{"compound": "threefold-coordinated Si atom (O_3≡Si•) near the interface of SiO2 on Si(001) (model 2)", "system": "2.6 Å into the amorphous SiO2 from interface 1, total charge 0, reaction: Si-H + H2S → Si-SH + H2", "method": "r2SCAN", "remark": "one path at one site in one model; only H's modes are counted; not checked against measurements", "zero-point energy contribution to the forward reaction barrier for hydrogen (¹H) [eV]": -0.104, "ZPE correction to the forward barrier (D) [eV]": -0.073, "change in reverse barrier height due to zero-point energy, H case [eV]": 0.030, "ΔE_ZPE,rev (D) [eV]": 0.021, "ΔE_ZPE (reaction, H) [eV]": -0.133, "ΔE_ZPE (reaction, D) [eV]": -0.094}
{"compound": "ordinary Si-O bond near the interface of SiO2 with 4H-SiC(11-20)", "system": "0.2 Å into the 4H-SiC from interface 1, total charge 0, reaction: Si-O + H2O → Si-OH + H-O", "method": "r2SCAN", "remark": "one path at one site in one model; may include a change elsewhere in the stack; the products have a lower arrangement; only H's modes are counted, with one too many at the saddle; not checked against measurements", "zero-point energy contribution to the forward reaction barrier for hydrogen (¹H) [eV]": -0.019, "ZPE correction to the forward barrier (D) [eV]": -0.014, "change in reverse barrier height due to zero-point energy, H case [eV]": -0.008, "ΔE_ZPE,rev (D) [eV]": -0.006, "ΔE_ZPE (reaction, H) [eV]": -0.011, "ΔE_ZPE (reaction, D) [eV]": -0.008}